Calculated properties

When the reaction 1/2 Br2(g) → Br(surface) on Br adsorbed on clean Cu(111), coverage 4.6 nm⁻² (cell area 0.66 nm²) is calculated with r2SCAN+rVV10 (remark: this method missed its lab check), the mean ΔE_rxn from zero up to this coverage is -2.21 eV and the mean reaction energy between 1.5 nm⁻² and this coverage is -2.23 eV.
When a neutral N atom interacting with a neutral Tc atom in vacuum (zero of energy at infinitely separated atoms, lowest electronic state obtained) is calculated with scalar-relativistic ωB97M-V (remark: not checked against measurements), the interaction energy at a separation of 0.15 Å is 9894.7 eV, the interaction energy at a separation of 0.2 Å is 5829.2 eV, the interaction energy at a separation of 0.25 Å is 3681.7 eV, the interaction energy at a separation of 0.3 Å is 2410.6 eV, the interaction energy at a separation of 0.35 Å is 1635.3 eV and the interaction energy at a separation of 0.4 Å is 1148.8 eV.
When a Zn atom (bonded to 4 O at 1.90 to 2.08 Å) in amorphous In-Ga-Zn-O (In:Ga:Zn = 3:2:1) (quenched sample no. 1, free of defects) is calculated with LAK on r2SCAN geometries (remark: such values missed their lab check; a learned potential made the glass), the ⁶⁷Zn quadrupole coupling constant (C_Q) is 21.5 MHz.
When a Ga atom (neighbours O at 1.81, 1.86 and 1.87 Å; nearest metal Ga at 2.69 Å; 1.21 Å from the defect) at an O vacancy (charge +1; the missing O was bonded to 3 Ga; nearest metals Ga at 1.2 Å, Ga at 1.8 Å, Ga at 3.3 Å, Ga at 3.6 Å and Ga at 3.6 Å) in a-In-Ga-O (cation ratio In:Ga = 1:5) is calculated with LAK on r2SCAN geometries (remark: not checked against measurements; a learned potential made the glass; the isotropic part lacks core polarization; this form is never the stable one in HSE06), the ⁶⁹Ga isotropic HFC constant is 1160 MHz, the smallest-magnitude ⁶⁹Ga A-tensor principal value is 1110 MHz, the principal ⁶⁹Ga hyperfine coupling constant of intermediate magnitude is 1116 MHz and the largest-magnitude principal value of the ⁶⁹Ga hyperfine tensor is 1253 MHz.
When the band of the Si-O stretch of O bonded to Hf and Si (mixed with the Hf-O stretch of O bonded to Hf and Si; motion of the slab's own bonds; one mode per cell) at the reacting site after the step O-H* + HfCp(NMe2)3 → O-Hf(C5H5)(NMe2)2* + HNMe2 on Q³ α-cristobalite SiO₂(101) surface (4.9 SiOH nm⁻²) (simulation cell of 1.6 nm²) is calculated with PBEsol (remark: not checked against measurements; the product may have lower forms; rough, from few k-points), the total in-plane IR intensity per cell (both components added) is 250 km/mol.
We ran r2SCAN-D4//ωB97X-D3(BJ) on the gas-phase ion-pair formation e⁻ + Sn(OtBu) → Sn⁻ + OtBu⁺ (rearranged) + e⁻ (remark: not checked against measurements) and found that its thermochemical reaction threshold ΔE(0 K) is 7.74 eV.
We ran r2SCAN on RhHg₂ [P4/mmm] (geometry optimized at the r²SCAN level) and found that its Sharvin conductance per unit area through the (001) plane is 0.490 ×10¹⁵ S/m², its Sharvin conductance per unit area through the (100) plane is 0.446 ×10¹⁵ S/m², its Sharvin conductance per unit area through the (110) plane is 0.565 ×10¹⁵ S/m², its Sharvin conductance per unit area through the (101) plane is 0.449 ×10¹⁵ S/m² and its Sharvin conductance per unit area through the (111) plane is 0.430 ×10¹⁵ S/m².
We ran rev-vdW-DF2 on Ni substitutional at the W site of freestanding single-layer 2H-WS₂ (remark: not checked against measurements) and found that its formation energy of the neutral defect referenced to fcc Ni and bcc W is 4.35 eV.
When gaseous Mo(CO)4(NH3)⁻ (doublet, anion of: amminetetracarbonylmolybdenum) is calculated with ωB97X-D3(BJ), the Hirshfeld atomic charge of Mo is 0.09 e, the least positive net Hirshfeld charge on one coordinated CO is -0.34 e, the most positive Hirshfeld fragment charge of any coordinated CO is -0.30 e, the partial charge carried by the NH₃ ligand in the Hirshfeld scheme is 0.18 e, the Hirshfeld spin on Mo is 0.38 and the minimum Hirshfeld spin population on a single CO ligand is -0.02.
When a free-standing 1.19 nm thick (0001) film of cobalt [P6₃/mmc] (6 ML, T = 300 K, I ∥ [112̄0], atomic-sphere projection) is calculated with PBEsol (remark: a lower magnetic state may have been missed), the G_layer/G_total (ballistic, layer 1 from the top) is 18.6 %, the G_layer/G_total (ballistic, layer 2 from the top) is 14.3 % and the G_layer/G_total (ballistic, layer 3 from the top) is 17.2 %.
We ran r2SCAN+rVV10//rev-vdW-DF2 on the reaction chain-C6* → CCCC* + C2* on Al-terminated Al3Ta(110) (chain-C6: a chain of bare carbon atoms) (remark: not checked against measurements) and found that its energy of reaction with all species adsorbed separately is 0.63 eV.
When interstitial As in BN [F-43m] (charge -1, no free-carrier scattering) is calculated with r2SCAN + T-matrix and Boltzmann transport (remark: this method missed its lab check on dopants that give free carriers; the defect's scattering is probably a little low; rough, as it's largely extrapolated to long waves), the lattice part of the thermal conductivity at 300 K with 1 × 10²¹ defects per cm³ is 79.9 W m-1 K-1.
When the reaction CH2CHCH2* → CH2CHCH* + H* on Ni/Si-terminated NiSi(111) is calculated with rev-vdW-DF2 (remark: not checked against measurements), the energy of reaction with all species adsorbed separately is 0.37 eV.
We ran r2SCAN with semicore states on an O atom (bonded to 1 In and 2 Ga at 1.84 to 2.34 Å) in amorphous In-Ga-Zn-O (In:Ga:Zn = 3:1:2) (quenched sample no. 6, free of defects) (remark: such values missed their lab check; a learned potential made the glass) and found that its ¹⁷O quadrupolar coupling constant C_Q is 4.45 MHz.
We ran r2SCAN on an In atom (bonded to 6 O; 2.50 Å from the defect) at an O vacancy holding two H (charge +2; as one H on metal and a hydroxyl; the missing O was bonded to 3 In; nearest metals In at 1.8 Å, In at 2.5 Å, In at 2.7 Å, Zn at 3.3 Å and In at 3.5 Å) in amorphous In-Ga-Zn oxide (In:Ga:Zn = 3:1:1) (remark: not checked against measurements; a learned potential made the glass; without the cell's charged background, about 0.2 eV higher per unit of positive charge; with the core hole its sign may differ) and found that its In 1s binding energy shift in the initial-state approximation, relative to the In mean in the pristine film is 0.08 eV and its ΔE_B(In 1s, initial state) with respect to the same site in the defect-free cell is -0.08 eV.
We ran rev-vdW-DF2 on the reaction MoCl5* + BH2* → MoCl4* + BH2Cl* on Mo(321) (remark: this method puts whole depositions too far uphill) and found that its energy of reaction with all species adsorbed separately is 0.39 eV.
We ran r2SCAN+rVV10 on SiMe2(NMe2)2 adsorbed on bare rutile SnO2(110) (coverage 0.78 per nm², reacted: split into SiC4H12N (on O) and C2H6N (on Sn), 1 Si-N bond opened) (remark: not checked against measurements; depends on the slab's thickness; other products may be lower) and found that its energy of reactive adsorption from the gas phase, negative for exothermic adsorption is -2.78 eV.
When initially bare m-HfO₂(1̄11) after substitution of 5.3 O/nm² by 2 Cl per O removed (cell area 1.31 nm²) is calculated with r2SCAN+rVV10 (remark: a rebuilt layer, which a real surface needn't reach), the Bader charge before modification (mean), lifted surface Hf bonded to 6 added Cl is 2.69 e and the mean Bader charge after the modification, lifted surface Hf bonded to 6 Cl of the added atoms is 2.45 e.
When the reaction CF₃CH₂CH₃(g) → CH₃CHCF₃(g) + H(g) (parent molecule: 1,1,1-trifluoropropane) is calculated with r2SCAN-D4//ωB97X-D3(BJ) (remark: not checked against measurements), the BDE at 0 K is 4.03 eV.
When (Sc + Ta)-doped rutile TiO₂ (8-f.u. cell, Ti sites substituted with 4 Sc and 4 Ta) (most favorable arrangement found, cell and ions relaxed, space group P4̄21m, axes referred to ideal rutile, a ≤ b) is calculated with LDA (remark: not checked against measurements), the length of lattice vector a is 4.709 Å, the lattice constant b is 4.709 Å, the unit cell parameter c is 3.113 Å and the formula-unit volume is 34.51 Å³.
When O-site As (AsO) in ordered Hf₀.₅Zr₀.₅O₂ [P1̄] (ordered alloy, 2i site coordinated by 1 Hf, 2 Zr and 1 O (mean distance 2.20 Å), growth conditions minimizing the formation energy, μ_As = 0 eV and μ_O = -4.18 eV referenced to the elemental phases) is calculated with r2SCAN with HSE06 band edges (remark: an unsure finite-size correction; not checked against measurements), the defect formation energy ΔH_D,q (q = +5, E_F = E_V) is -7.64 eV and the defect formation energy ΔH_D,q (q = +4, E_F = E_V) is -5.60 eV.
We ran r2SCAN with half a core hole on an O atom (neighbours Ga at 1.80 Å (which has 4 O), Zn at 1.87 Å (4 O), In at 2.20 Å (6 O); 3.53 Å from the defect) at an O vacancy (charge 0; the missing O was bonded to 1 Ga and 2 Zn; nearest metals Zn at 1.8 Å, Zn at 2.4 Å, Ga at 3.5 Å, Zn at 3.6 Å and Zn at 3.6 Å) in amorphous form of InGaZnO₄ (broadening = 1 eV, energy calibrated to expt. ZnO peak) (remark: not checked against measurements; a learned potential made the glass; it may ionize in a larger cell; includes a lasting rearrangement of the glass) and found that its oxygen K-edge photoabsorption cross section at peak 1 of 2 is 0.96 Mb and its O K-edge XANES peak height (absolute cross section, 2nd of 2 peaks) is 1.08 Mb.
When interstitial Ag diffusion in tungsten mononitride [Pm3̄m] is calculated with optB86b-vdW on r2SCAN geometries (remark: not checked against measurements), the migration energy for three-dimensional diffusion is 3.82 eV, the E_sol of Ag at the highest saddle point (μ_Ag = E_bulk) is 8.56 eV, the energy of the true interstitial relative to the lowest-energy configuration, in which it occupies a host site is 0.75 eV and the migration barrier for purely interstitial diffusion, without occupying a host lattice site is 3.06 eV.
When polar orthorhombic (Pca21) HfO2 with Ba on 6.25% of the cation sites and compensating vacancies on 3.12% of the O sites ((001) film at +2% biaxial strain, one quasi-random Hf30Ba2O62 cell, single domain, axis 1 the long one and 3 along the polarization as counted from fluorite) is calculated with r2SCAN (remark: not checked against measurements), the elastic constant C11 is 156 GPa, the elastic constant C22 is 293 GPa, the elastic constant C33 is 313 GPa, the elastic constant C23 is 80 GPa, the elastic constant C13 is 35 GPa and the elastic constant C12 is 25 GPa.